Calculated properties

With GGA-PBEsol, we obtain for GaAlIn2O6 (space group Cm, #8) (+3% (100) biaxial strain) a lattice constant a of 11.82 Å, a lattice constant b of 3.263 Å, a lattice constant c of 6.144 Å, a density of 5.984 g/cm³, a mean distance to the nearest neighbour of 1.928 Å and a shortest distance from Ga to its first shell of neighbours of 1.868 Å. Calculations on Zn2GeP2I2 (space group C2, #5) with GGA-PBE yield a lattice constant a of 7.871 Å, a lattice constant b of 11.99 Å, a lattice constant c of 5.634 Å, a density of 4.340 g/cm³, a mean distance to the nearest neighbour of 2.444 Å and a β of the conventional cell of 131.6 °.